crystal & space group & case & theory & result \\
\hline
delta′-Ti2N & I41/amd & (100) surface & GGA-PBEsol & WF 3.32 eV \\
Nb14Cs5O20 & I4/mmm, tetragonal & - & GGA-PBEsol & formation enthalpy -2.15 eV per atom \\
CoWSi & Ama2, orthorhombic & - & r²SCAN & net transport spin polarization along the majority-spin direction 0.00 %; smallest principal value of the plasma frequency tensor 1.50 eV; highest Drude plasma frequency along any direction 2.57 eV; ρ × λ 36.6 10⁻¹⁶ Ω m²; (ρλ)_min (best transport axis) 23.8 10⁻¹⁶ Ω m²; worst-axis ρλ product 58.2 10⁻¹⁶ Ω m² \\
Ga15Cd16SbO16N16 & P1, triclinic & - & HSE & calculated bandgap 0.00 eV \\